Simulation summary

formula  symmetry  system  theory  remark  substitution energy E_sub [eV]
mullite-type Fe4Bi2O9  -  As replacing Bi (As_Bi), sublattice concentration 1/4  DFT-r2SCAN  not the ground state  0.10
Al3PAsSb  C2221  Sn replacing Al (Sn_Al) (next to 2 P and 2 Sb), sublattice concentration 1/12  r²SCAN+rVV10  doubtful: it includes the strain energy of another functional's geometry  1.72
Al3V12Ge  Pmmm  Ga replacing Al (Ga_Al) (site 2 of 2), sublattice concentration 1/6  r²SCAN-L  doubtful: it includes the strain energy of another functional's geometry  -0.07
AlCo2Si2  P-3m1  As replacing Si (As_Si), sublattice concentration 1/18  DFT (LDA)  doubtful: it includes the strain energy of another functional's geometry  1.02